Simulation summary

formula, space group, system, theory, remark, result
"Si(100)-(2×1), with one H on each dimer atom", -, "HfCl4 adsorbed, 1.18 nm² cell, gas at 10 Pa", transition-state theory on optB88-vdW//r2SCAN+rVV10, not checked against measurements, "log10 of the equilibrium fractional coverage by the intact molecule, ignoring reactions (250 °C) -7.6"
Cu (copper), "Fm-3m, No. 225", "substitutional Ta-Cl pair (both on Cu sites), 108-site supercell, 4.01 Å apart, on lattice sites 3.57 Å apart, sharing no host neighbours", RPBE on rescaled r2SCAN geometries, "the same calculation in r2SCAN missed its lab check on indium's pairs in Cu and Ag; the interaction reaches far, so further shells and periodic images may matter", binding energy (positive if they attract) -0.105 eV